First-principles data

r2SCAN+rVV10 with HSE06 band edges gives cubic PbS(100) on a tetragonal InGaAs2(001) [zincblende (100)] substrate a valence offset (film less substrate) of -0.159 eV and a conduction offset (film less substrate) of -0.274 eV.

r2SCAN+rVV10 with HSE06 band edges gives cubic Au(110) on top of cubic CdTe(110), fit 2 (remark: this method failed a lab check: a barrier's change between two metals on one substrate) an electron barrier of 0.442 eV and a hole barrier of 0.850 eV. Experiment gives Au on CdTe a Schottky barrier for electrons of 0.86 eV (300 K, n-type) and a Schottky barrier for holes of 0.73 eV (interface Fermi level relative to valence band maximum).

r2SCAN+rVV10 predicts that tetragonal MgF2(101) on tetragonal InPS4(100) has a work of separation of 0.183 J/m², a shortest distance across of 2.74 Å and an interface dipole of 0.322 eV.

r2SCAN+rVV10 predicts that 1L-InSe supported on Tl(0001) has a unrelaxed work of separation of 0.399 J/m², a spacing of 3.14 Å, a work function of the contact of 3.61 eV and a change of vacuum level on adding the sheet of 0.576 eV.

r2SCAN+rVV10 predicts that cubic Pt(111) on trigonal CaZn2P2(0001), fit 2 has a shortest distance across of 2.40 Å and an interface dipole of 0.907 eV.

r2SCAN+rVV10 with HSE06 band edges predicts that Fd-3m Si(110) on Pnma CaZrO3(010) has a valence offset (film less substrate) of 3.78 eV and a conduction offset (film less substrate) of -0.740 eV.

r2SCAN+rVV10 with HSE06 band edges predicts that Ni(111) in contact with Sr-terminated SrHfO3(010) has an electron barrier of 2.61 eV.

r2SCAN+rVV10 gives hexagonal La(0001) on monoclinic ZrO2(110) (remark: this method failed a lab check: work of separation) a work of separation of 1.68 J/m².

r2SCAN+rVV10 gives orthorhombic Ga(001) on cubic Rh2P(111) a work of separation of 2.41 J/m², a shortest distance across of 2.48 Å and a contact potential of -0.448 eV.

r2SCAN+rVV10 gives P63/m Ti3Se4(10-10) on P63/mmc MoS2(0001) a shortest distance across of 2.39 Å and an interface dipole of -0.790 eV.

r2SCAN+rVV10 with HSE06 band edges gives rhombohedral ScBO3(10-11) on a TiO2(101) (P4_2/mnm) substrate, fit 2 a valence offset (film less substrate) of -0.279 eV and a conduction offset (film less substrate) of 2.66 eV.

r2SCAN+rVV10 predicts that cubic Pd3Sn(111) on hexagonal WSe2(0001) has a shortest distance across of 2.71 Å and an interface dipole of 0.475 eV.

r2SCAN+rVV10 gives cubic NiSi2(111) on hexagonal Ru(0001) a work of separation of 4.11 J/m², a shortest distance across of 2.26 Å and a contact potential of -0.679 eV.

r2SCAN+rVV10 with HSE06 band edges predicts that orthorhombic MoO3(100) on an orthorhombic Sr2GeSe4(100) substrate has a valence offset (film less substrate) of -1.11 eV and a conduction offset (film less substrate) of -0.541 eV.

r2SCAN+rVV10 predicts that rhombohedral Ni3C(11-23) on hexagonal Ru(10-11) has a work of separation of 5.48 J/m², a shortest distance across of 1.99 Å and a contact potential of 0.279 eV.

r2SCAN+rVV10 predicts that Fm-3m Al(111) on Pmn21 Ag3PS4(010) (remark: this method failed a lab check: work of separation) has a work of separation of 0.805 J/m².

r2SCAN+rVV10 gives Fm-3m LaTe(100) on Aea2 Si2CN4(100) a shortest distance across of 2.32 Å and an interface dipole of -1.49 eV.

r2SCAN+rVV10 with HSE06 band edges predicts that monoclinic Pt5Se4(001) on top of cubic Ca3PN(110) (remark: this method failed a lab check: a barrier's change between two metals on one substrate) has an electron barrier of 1.56 eV and a hole barrier of 0.0633 eV.

r2SCAN+rVV10 with HSE06 band edges predicts that P63/mmc Nd(0001) on P-3m1 SrMg2Bi2(0001) (remark: this method failed a lab check: a barrier's change between two metals on one substrate; 4f levels left out) has an electron barrier of 0.284 eV.

r2SCAN+rVV10 gives hexagonal MoN(11-20) on tetragonal ZrSiO4(110) (remark: this method failed a lab check: work of separation) a work of separation of 1.41 J/m².

r2SCAN+rVV10 with HSE06 band edges gives I-4 Hg2GeSe4(001) on Amm2 BaTiO3(100) a valence offset (film less substrate) of 1.37 eV and a conduction offset (film less substrate) of -1.03 eV.

r2SCAN+rVV10 gives orthorhombic Ru2Si(010) on hexagonal TaB2(10-11) a work of separation of 3.89 J/m², a shortest distance across of 2.07 Å and a contact potential of 0.367 eV.

HSE06 with spin–orbit coupling gives the GaAs/Al0.125Ga0.875As0.125P0.875 interface, pseudomorphic on GaAs(001) an electron barrier from the first layer into the second of 0.0436 eV, a hole barrier from the first layer into the second of 0.306 eV, a calculated first layer's gap of 1.30 eV and a calculated second layer's gap of 1.65 eV.

r2SCAN+rVV10 gives cubic Pb(100) on orthorhombic GeAsSe(001) a shortest distance across of 3.45 Å and an interface dipole of -0.489 eV.